First-principles data

Formula; Space group; Functional; Remark; Result
rhombohedral TlSrSBr; R3m; r2SCAN+rVV10 shifted to the HSE06 gap; -; "ordinary refractive index at 589 nm 2.26; c-axis refractive index at 589 nm 2.27"
tetragonal Sr2In4Ga3Al; P-4m2; DFT (r2SCAN); -; electronic density of states at the Fermi level N(EF) 0.19 per eV per atom
cubic Zr3Al2N; P4132; DFT (r2SCAN); -; volume 16.8 Å^3/atom
tetragonal TiTa4Nb4; I4/mmm; DFT (r2SCAN); -; magnetic moment 0.00 μB/atom
monoclinic La3RhC4; C2/m; DFT (r2SCAN); -; maximum ρλ over the transport axes 64.2 ×10⁻¹⁶ Ω m²
Sr2Cu2TeSeF2; P4mm; DFT (r2SCAN); -; density ρ 5.85 g/cm^3
tetragonal FePdPtAg; P4mm; r2SCAN + spin-orbit coupling; -; "MAE/V -6.06 MJ/m³; magnetic anisotropy energy (MAE) -2.3 meV per magnetic atom; spin-only magnetisation 0.76 T"
HfTi3Bi2As2; P3m1; DFT (r2SCAN); -; electronic density of states at the Fermi level N(EF) 0.36 per eV per atom
tetragonal Ag2MnGeTe4; I-42m; r2SCAN+rVV10 shifted to the HSE06 gap; -; "ordinary refractive index at 589 nm 2.95; c-axis refractive index at 589 nm 3.11"
LaPtAlSi2; I4mm; DFT (r2SCAN); metallic, and in good metals electrons carry most of the heat; "κe (Wiedemann–Franz, 300 K) 25 W m-1 K-1; B/G 2.08; longitudinal sound velocity 5.09 km/s; transverse acoustic velocity 2.76 km/s; average sound velocity 3.08 km/s; TD 343 K; lower limit of lattice thermal conductivity 0.83 W m-1 K-1"
monoclinic La3SnTe2; C2/c; r2SCAN+rVV10; -; "electric field gradient Vzz at Sn -2.06 ×10²¹ V/m²; EFG asymmetry parameter η at the Sn site 0.06"
cubic K2FeIrO6; Fm-3m; r2SCAN+U; -; "interband contribution to ε2 at 3 eV 4.2; interband contribution to ε2 at 5 eV 1.9"
rhombohedral LuCu3S3; R-3; DFT (r2SCAN); -; "hole effective mass mh* in the (001) plane 0.56 m_e; mh* (∥ c) 1.4 m_e"
monoclinic K3Sr2NpS6; C2/m; r2SCAN+rVV10 shifted to the HSE06 gap; -; "computed excess of the optical onset over the energy gap 0.45 eV; threshold energy for direct absorption of 10 per micrometer 2.92 eV; α at 589 nm (direct transitions only) 0.038 per μm; ideal solar conversion efficiency of a 0.5 micron thick PV cell without phonon-assisted absorption 11.2 %"
orthorhombic TaNb5; Cmmm; DFT (r2SCAN); -; "L* 77; a* 2; CIELAB b* (+ yellow, − blue) -4; chroma C* 4"
monoclinic LiBaGaAs2; C2/m; DFT (r2SCAN); -; "average Bader charge of Li 0.86 e; average Bader charge of Ba 1.36 e; average Bader charge of Ga 0.60 e; average Bader charge of As -1.41 e"